Simulation summary

formula, system, functional, Nb 5s character of the orbital vacated on vertical ionization [%], Nb 4d character of the orbital vacated on vertical ionization [%], O 2p character of the orbital vacated on vertical ionization [%], proportion of the orbital vacated on vertical ionisation lying outside the occupied shells of the free atoms [%], √⟨r²⟩ of the orbital emptied upon vertical ionization [Å]
gaseous Nb(OEt), name: ethoxoniobium, ωB97M-V//ωB97X-D3(BJ), 44, 40, 4, 9, 1.7